Computed values

We ran r2SCAN+rVV10 on SrAg2PbCl6 [R-3, #148] and found that its Vzz(Pb) is -6.11 ×10²¹ V/m², its asymmetry parameter of the electric field gradient at Pb is 0.00, its Vzz(Cl) is 5.14 ×10²¹ V/m², its asymmetry parameter of the electric field gradient at Cl is 0.06, its modulus of the chlorine nuclear quadrupole coupling e²Qq/h is 10.2 MHz and its Cl NQR frequency ν_NQR (highest line) is 5.08 MHz.

We ran r2SCAN+rVV10 on Sc5GeTe5 [C2/m, #12] and found that its Vzz(Ge) is 4.70 ×10²¹ V/m², its asymmetry parameter of the electric field gradient at Ge is 0.20, its modulus of the germanium nuclear quadrupole coupling e²Qq/h is 22.3 MHz and its Ge NQR frequency ν_NQR (highest line) is 3.70 MHz.

When GdZnSn2 [P4/nmm, #129] is calculated with r2SCAN meta-GGA, the Vzz(Gd) is 1.71 ×10²¹ V/m², the asymmetry parameter of the electric field gradient at Gd is 0.01, the modulus of the gadolinium nuclear quadrupole coupling e²Qq/h is 52.4 MHz, the Gd NQR frequency ν_NQR (highest line) is 26.2 MHz, the Vzz(Zn) is -1.65 ×10²¹ V/m² and the asymmetry parameter of the electric field gradient at Zn is 0.02.

When Ti2Cr2C3 [C2/m, #12] is calculated with r2SCAN meta-GGA, the Vzz(Ti) is 3.71 ×10²¹ V/m², the asymmetry parameter of the electric field gradient at Ti is 0.09, the modulus of the titanium nuclear quadrupole coupling e²Qq/h is 22.1 MHz, the Ti NQR frequency ν_NQR (highest line) is 4.74 MHz, the Vzz(Cr) is -4.84 ×10²¹ V/m² and the asymmetry parameter of the electric field gradient at Cr is 0.28.